Computed values

When Sr3AsP in P3m1 is calculated with DFT-PBEsol, the crystal density is 3.994 g/cc, the avg. NN distance r_NN is 3.094 Å, the average distance d_avg from P to the 8 nearest atoms is 3.209 Å and the average distance d_avg from As to the 8 nearest atoms is 3.223 Å.
When NbW2B6 in R-3m is calculated with DFT (r2SCAN), the crystal density is 10.84 g/cc, the avg. NN distance r_NN is 1.948 Å, the length of lattice vector a is 5.302 Å, the lattice parameter c is 9.923 Å, the average distance d_avg from Nb to the 12 nearest atoms is 2.430 Å and the average distance d_avg from W to the 12 nearest atoms is 2.419 Å.
When ordered Ga2Si0.5Ge0.5Te in I-4 is calculated with DFT (r2SCAN), the crystal density is 5.037 g/cc, the avg. NN distance r_NN is 2.492 Å, the length of lattice vector a is 5.934 Å, the lattice parameter c is 11.88 Å, the average distance d_avg from Ge to the 4 nearest atoms is 2.436 Å and the average distance d_avg from Si to the 4 nearest atoms is 2.402 Å.
We ran hybrid DFT (HSE06) on La3MnInS7 in P6_3 (remark: not the ground state) and found that its crystal density is 4.685 g/cc, its avg. NN distance r_NN is 2.588 Å, its length of lattice vector a is 10.21 Å, its lattice parameter c is 6.369 Å and its average distance d_avg from In to the 4 nearest atoms is 2.447 Å.
When La2Ru2Ir2As3P in C2 is calculated with DFT (r2SCAN), the crystal density is 9.733 g/cc, the avg. NN distance r_NN is 2.538 Å, the length of lattice vector a is 5.749 Å, the length of lattice vector b is 11.56 Å, the lattice parameter c is 5.750 Å and the β angle of the conventional unit cell is 90.09 degrees.
We ran r2SCAN+D3(BJ) on NbSnTeS2Se in Cm and found that its crystal density is 5.159 g/cc, its avg. NN distance r_NN is 2.547 Å, its length of lattice vector a is 12.59 Å, its length of lattice vector b is 7.342 Å, its lattice parameter c is 9.072 Å and its β angle of the conventional unit cell is 132.2 degrees.
We ran DFT (r2SCAN) on Cu8Pt3 in C2/m and found that its crystal density is 13.04 g/cc, its avg. NN distance r_NN is 2.591 Å, its length of lattice vector a is 8.204 Å, its length of lattice vector b is 3.718 Å, its lattice parameter c is 9.482 Å and its β angle of the conventional unit cell is 105.6 degrees.
When Cs4Li4Se3S in Cm is calculated with hybrid DFT (HSE06), the crystal density is 2.991 g/cc, the avg. NN distance r_NN is 2.707 Å, the length of lattice vector a is 10.69 Å, the length of lattice vector b is 10.74 Å, the lattice parameter c is 8.454 Å and the β angle of the conventional unit cell is 108.6 degrees.
We ran DFT (r2SCAN) on PdCu2Ag6 in Immm and found that its crystal density is 10.29 g/cc, its avg. NN distance r_NN is 2.777 Å, its length of lattice vector a is 3.942 Å, its length of lattice vector b is 8.469 Å, its lattice parameter c is 8.511 Å and its average distance d_avg from Cu to the 12 nearest atoms is 2.804 Å.
We ran DFT (r2SCAN) on Mg2AlGa3Ge2N8 in Cm and found that its crystal density is 4.877 g/cc, its avg. NN distance r_NN is 1.879 Å, its length of lattice vector a is 11.07 Å, its length of lattice vector b is 6.359 Å, its lattice parameter c is 6.428 Å and its β angle of the conventional unit cell is 125.4 degrees.
We ran DFT (r2SCAN) on Mg4Co3RhSi2 in Amm2 and found that its crystal density is 4.959 g/cc, its avg. NN distance r_NN is 2.388 Å, its length of lattice vector a is 4.244 Å, its length of lattice vector b is 8.299 Å, its lattice parameter c is 8.235 Å and its average distance d_avg from Co to the 3 nearest atoms is 2.269 Å.
We ran DFT-PBEsol on ordered TaCo6Al0.5Ga0.5 in I4/mmm and found that its crystal density is 10.71 g/cc, its avg. NN distance r_NN is 2.481 Å, its length of lattice vector a is 5.092 Å, its lattice parameter c is 13.94 Å, its average distance d_avg from Ga to the 12 nearest atoms is 2.489 Å and its average distance d_avg from Al to the 12 nearest atoms is 2.491 Å.
When ordered AgAl0.75Ga0.25Te2 in P1 is calculated with hybrid DFT (HSE06), the crystal density is 5.463 g/cc, the avg. NN distance r_NN is 2.673 Å, the length of lattice vector a is 7.568 Å, the length of lattice vector b is 8.411 Å, the lattice parameter c is 8.397 Å and the average distance d_avg from Ga to the 4 nearest atoms is 2.645 Å.
We ran DFT (r2SCAN) on ordered Sr1.5Ca0.5PtCuAl4 in Cm and found that its crystal density is 5.019 g/cc, its avg. NN distance r_NN is 2.656 Å, its length of lattice vector a is 8.365 Å, its length of lattice vector b is 14.52 Å, its lattice parameter c is 6.022 Å and its β angle of the conventional unit cell is 110.4 degrees.
When Ag4BiSb3O4S4 in I4mm is calculated with HSE06+D3, the crystal density is 7.452 g/cc, the avg. NN distance r_NN is 2.434 Å, the length of lattice vector a is 5.442 Å, the lattice parameter c is 18.03 Å, the average distance d_avg from Bi to the 4 nearest atoms is 2.414 Å and the average distance d_avg from Sb to the 4 nearest atoms is 2.225 Å.
We ran hybrid DFT (HSE06) on Ba8As4SeS in F-43m and found that its crystal density is 3.998 g/cc, its avg. NN distance r_NN is 3.208 Å, its length of lattice vector a is 13.59 Å, its average distance d_avg from S to the 4 nearest atoms is 3.161 Å and its average distance d_avg from Se to the 4 nearest atoms is 3.223 Å.
When Rb2Tl3AgO2S in Pmm2 is calculated with DFT (r2SCAN), the crystal density is 5.954 g/cc, the avg. NN distance r_NN is 2.545 Å, the length of lattice vector a is 5.131 Å, the length of lattice vector b is 5.407 Å, the lattice parameter c is 9.610 Å and the average distance d_avg from Rb to the 2 nearest atoms is 2.765 Å.
We ran DFT-PBEsol on Ba2LiAgHfS5 in P-1 and found that its crystal density is 5.260 g/cc, its avg. NN distance r_NN is 2.548 Å, its length of lattice vector a is 7.054 Å, its length of lattice vector b is 7.924 Å, its lattice parameter c is 9.041 Å and its average distance d_avg from Li to the 4 nearest atoms is 2.374 Å.
We ran DFT (r2SCAN) on TaVCrCo in I4/mmm (remark: doubtful) and found that its crystal density is 10.51 g/cc, its avg. NN distance r_NN is 2.594 Å, its length of lattice vector a is 4.261 Å, its lattice parameter c is 11.94 Å, its average distance d_avg from Ta to the 14 nearest atoms is 2.772 Å and its average distance d_avg from V to the 14 nearest atoms is 2.775 Å.
We ran DFT (r2SCAN) on Ba8Mg2InSn in I4/mmm and found that its crystal density is 3.896 g/cc, its avg. NN distance r_NN is 3.681 Å, its length of lattice vector a is 6.119 Å, its lattice parameter c is 31.43 Å, its average distance d_avg from In to the 8 nearest atoms is 3.637 Å and its average distance d_avg from Sn to the 8 nearest atoms is 3.637 Å.
We ran DFT (r2SCAN) on ordered In0.75Al0.125Ga0.125As0.75P0.25 in I4/mmm and found that its crystal density is 6.284 g/cc, its avg. NN distance r_NN is 2.693 Å, its length of lattice vector a is 5.560 Å, its lattice parameter c is 22.18 Å, its average distance d_avg from Ga to the 6 nearest atoms is 2.732 Å and its average distance d_avg from Al to the 6 nearest atoms is 2.712 Å.
When BaSrNiO4 in Cmcm is calculated with DFT-PBEsol, the crystal density is 6.184 g/cc, the avg. NN distance r_NN is 2.103 Å, the length of lattice vector a is 5.454 Å, the length of lattice vector b is 12.53 Å, the lattice parameter c is 5.462 Å and the average distance d_avg from Ba to the 9 nearest atoms is 2.682 Å.
We ran DFT (r2SCAN) on BaAlAs2O8 in P-3m1 and found that its crystal density is 4.136 g/cc, its avg. NN distance r_NN is 1.791 Å, its length of lattice vector a is 5.310 Å and its lattice parameter c is 7.268 Å.
When LiAgCu4Ga2S8 in Amm2 is calculated with DFT-PBEsol, the crystal density is 4.296 g/cc, the avg. NN distance r_NN is 2.265 Å, the length of lattice vector a is 7.577 Å, the length of lattice vector b is 7.584 Å, the lattice parameter c is 10.29 Å and the average distance d_avg from Ag to the 4 nearest atoms is 2.430 Å.